At the LDA level, TiO₂ (anatase) ((101) film biaxially strained by +0.5%, C2/m structure, indexed on the parent anatase cell, single domain, clamped at constant strain, 0 K) (remark: the same calculation in r2SCAN+rVV10 missed its lab check) shows an effective dielectric constant perpendicular to the film plane over a ±1 MV/cm field range of 47.3, a P_ind normal to the film (E = 1 MV/cm) of 4.10 μC cm⁻² and an ESD (1 MV/cm, field normal to film) of 2.05 J/cm³.

At the PBEsol ΔSCF on r²SCAN+rVV10 geometries level, a Cl atom (bonded to Al; accepting an H bond from O) of intact adsorbed AlMe2Cl on (OH + H)/Si(100)-(2×1) (one pair per dimer, all OH on one side of the row) (surface coverage 0.85 nm⁻²) (remark: its lab check passed, but had no case like this) shows a binding energy E_b of the chlorine 2p3/2 level with respect to the vacuum level of the surface without adsorbates (calibrated to one measured line) of 203.17 eV.

According to optB88-vdW//rev-vdW-DF2, the reaction Ta(CH3)3Cl2* → Ta(CH3)2Cl2* + CH3* on Al-terminated Al3Ta(110) (remark: the same calculation in rev-vdW-DF2 missed its lab check; an adsorbed state has a lower form, perhaps behind a barrier; DFT didn't follow the whole path) has an E_a from the adsorbed reactant of 0.38 eV.

According to r²SCAN+rVV10, the band of the rock of CH3 bonded to Si (the highest in wavenumber of 3 such; 3 modes per cell) at the reacting site after the step O-H* + SiMe3(OEt) → O-SiMe3* + EtOH on a-SiO₂ with 4.1 surface OH sites per nm² (lateral cell size 1.5 nm²) (remark: not checked against measurements; one small patch, and a learned potential made the glass; the product may have lower forms) has a per-cell infrared absorption intensity for light polarized normal to the surface of 79 km/mol.

At the HSE06 on r²SCAN geometries level, a Zn atom (neighbours O at 1.93, 1.95 and 2.06 Å; H at 1.71 Å; nearest metal Zn at 2.82 Å; 1.71 Å from the defect) at an O vacancy holding two H (charge +1; as two H on metals; the missing O was bonded to 2 In and 1 Zn; nearest metals Zn at 1.8 Å, In at 2.1 Å, In at 2.2 Å, In at 3.2 Å and In at 3.4 Å) in amorphous In-Zn mixed oxide with a molar In-to-Zn ratio of 1:1 (remark: a learned potential made the glass; the structure isn't a minimum in HSE06; the isotropic part lacks core polarization; this form is never the stable one in HSE06) shows a ⁶⁷Zn isotropic hf coupling of -6.9 MHz, a ⁶⁷Zn hyperfine principal value (smallest in magnitude) of 11.6 MHz, a principal value of A(⁶⁷Zn) with the second-largest magnitude of -12.5 MHz and a zinc-67 principal hyperfine parameter A of largest magnitude of -19.9 MHz.

According to r²SCAN-D4//ωB97X-D3(BJ), gaseous Co(allyl) (name: (allyl)cobalt) (remark: the singlet is spin-contaminated, so the true gap is probably about twice this) has a ΔE(triplet → singlet) excluding zero-point energy of 0.39 eV.

At the GGA-PBEsol level, hcp-Ru STGB (112̄1)[11̄00] with Mg solute (areal solute density 1/0.84 nm⁻²) (remark: only its sign in r2SCAN was checked against measurements) shows a Rice-Wang embrittlement energy per solute atom, signed negative for embrittlers and positive for cohesion enhancers, solute not redistributed after cleavage of -1.31 eV.

At the transition-state theory on rev-vdW-DF2//r²SCAN+rVV10 level, tetrakis(dimethylamido)molybdenum adsorbed on Cu₂O(100) surface bearing 5.6 bridging OH groups per nm², representing the native oxide of copper (lateral cell area: 1.43 nm²) (remark: not checked against measurements) shows an Arrhenius E_a for molecular desorption at 250 °C of 0.79 eV, a log10 of the rate constant for non-dissociative desorption in s⁻¹ at 150 °C of 8.6, a log10 of the rate constant for non-dissociative desorption in s⁻¹ at 250 °C of 10.5, a log10 of the rate constant for non-dissociative desorption in s⁻¹ at 350 °C of 11.7 and a log10 of the rate constant for non-dissociative desorption in s⁻¹ at 450 °C of 12.5.

At the r²SCAN+rVV10 level, the band of the O-H stretch of hydrogen-bonded OH bonded to Ta (one mode per cell) on amorphous Ta2O5 with 4.7 OH per nm² (1.3 nm² cell) (remark: not checked against measurements; one small patch, and a learned potential made the glass) shows a per-cell infrared absorption intensity for light polarized normal to the surface of 1.1 km/mol.

According to B2GP-PLYP-D3(BJ)//ωB97X-D3(BJ), the gas-phase ion-pair formation e⁻ + Ru(allyl)(cod) → Ru(allyl)⁻ + cod⁺ + e⁻ (cod: 1,5-cyclooctadiene) (remark: not checked against measurements; a ground state's spin is unsure; lacks the spin-orbit correction) has a thermochemical threshold E_th(0 K) of 11.51 eV.

At the rev-vdW-DF2 level, the reaction AlH(N(CH3)3)* → Al(N(CH3)3)* + H* on Al-terminated γ-TiAl(110) shows a d(Al–H) at the transition state for the bond being cleaved of 2.02 Å, a TS imaginary mode frequency with a frozen slab (absolute value) of 405 1/cm, a Q_ads^TS (Bader, net) of -0.81 e and a ZPE correction to E_a,fwd of -0.07 eV.

At the r²SCAN with semicore states level, an O atom (bonded to 1 In, 1 Ga and 1 Zn at 1.80 to 2.13 Å) in a-In–Ga–Zn–O with cation ratio In:Ga:Zn = 2:3:1 (melt-quench model no. 1, without defects) (remark: such values missed their lab check; a learned potential made the glass) shows a C_Q(¹⁷O) of -5.09 MHz.

According to RPBE, Cu(111) with Pt in a quarter of its top layer (remark: the added element's arrangement is assumed) has a work function Φ of 4.83 eV.

According to HSE06, gold replacing gallium in monoclinic gallium oxide (at the 4i position with 6 O nearest neighbours at 2.00 Å on average) has a 0–0 transition energy for electron capture starting from charge state +1 of 2.21 eV, a reorganization energy for electron capture by the q = +1 defect of 1.23 eV, a mean phonon energy E_ph for capture of an electron by the +1 charge state of 63 meV, a lower bound on the Huang–Rhys factor S for electron capture in charge state +1 of 19.6, a classical electron capture barrier for charge state +1 of 0.19 eV and an emission maximum assuming radiative electron capture by a center of charge +1 of 0.97 eV.

According to r²SCAN+rVV10, rutile-structured TiO₂ with Ti-site Hf substitution (1 in 8 f.u.) (strained (110) film, lattice-matched in plane to SnO₂, space group No. 8, Cm) (remark: not checked against measurements; functionals give different space groups; for one orientation of the dopants) has a VBM O fraction of 1, a fractional contribution of titanium to the conduction band edge of 0.92 and a fractional contribution of oxygen to the conduction band edge of 0.06.

According to DD-RSH-CAM, nitrogen replacing oxygen in t-hafnium oxide (remark: this method missed its lab check) has a (+/-) charge transition level above the VBM of 3.02 eV and a (+/-) charge transition level below the CBM of 4.30 eV.

According to r²SCAN ΔSCF, sulfur replacing oxygen in rutile tin dioxide (charge 0, atom: O with 3 Sn at 2.03 to 2.10 Å, 2.8 Å from the defect) (remark: such values missed their lab check) has an O 1s XPS chemical shift relative to the defect-free host of -0.24 eV, an O 1s initial-state CLS vs. defect-free bulk of -0.18 eV and a core-hole screening component of the oxygen 1s XPS chemical shift vs. the defect-free crystal of -0.06 eV.

At the harmonic transition-state theory on RPBE//rev-vdW-DF2 level, SiHSiH* → 2 SiH* on Mo(321) shows a log10 of the forward rate constant in s⁻¹ at 200 °C of 7.8, a log10 of the forward rate constant in s⁻¹ at 300 °C of 8.7, a log10 of the forward rate constant in s⁻¹ at 400 °C of 9.4 and a log10(k_rev/s⁻¹) at 300 °C, per site at unit coverages of 7.4.

According to PBEsol ΔSCF on r²SCAN+rVV10 geometries, an F atom (bonded to Zn and In of the surface) of reacted HF (split into F (on In and Zn) and H (on O)) on clean amorphous InGaZnO₄ surface (surface coverage 0.86 nm⁻²) (remark: not checked against measurements; one small patch, and a learned potential made the glass; other products may be lower) has a F 1s binding energy shift relative to F bonded to H in gas-phase HF of -3.70 eV.

According to r²SCAN+rVV10, the tetragonal polymorph of HfO₂ (P42/nmc) with 6.25% of its cation sites taken by In and 6.25% by Ta (stress-free, Hf₂₈In₂Ta₂O₆₄ SQS supercell, one configuration) has an ECN(In) of 5.9, an average bond length of In of 2.171 Å, an ECN(Hf) of 6.5, an average bond length of Hf of 2.131 Å, an ECN(Ta) of 5.1 and an average bond length of Ta of 1.968 Å.

According to ωB97M-V//ωB97X-D3(BJ), the reaction Rh(C₂H₄)₂(g) + e⁻ → Rh(C₂H₄)⁺(g) + C₂H₄(g) + 2e⁻ (remark: not checked against measurements) has a thermochemical threshold E_th(0 K) of 8.40 eV.

At the PBE0-D3(BJ)/SMD//B3LYP-D4 with no outer waters level, the aqueous conversion of [Cu(H2O)6]²⁺ (octahedral, doublet) to [Cu(H2O)4]²⁺ (square planar, doublet) (balancing H2O in the liquid state) (remark: not checked against measurements) shows a ΔG⦵ at 25 °C of 29.0 kJ mol⁻¹.

At the r²SCAN-D4//PBE0-D3(BJ) level, the gas-phase reaction SnEt4 + HF → SnEt3F + C2H6 (remark: not checked against measurements) shows a reaction enthalpy at 298 K of -115.4 kJ mol⁻¹.

According to HSE06, interstitial oxygen in amorphous indium gallium zinc oxide (In:Ga:Zn = 1:1:2) (site relaxing to an O–O peroxide dimer in the 0 charge state, with neighbors Ga at 1.93 Å and In at 2.19 Å on one end, In at 2.07 Å and Zn at 2.20 Å on the other) (remark: a learned potential made the glass; not checked against measurements, and a related check on crystals missed; one site in one model) has a (0/2-) charge transition level above the VBM of 1.58 eV.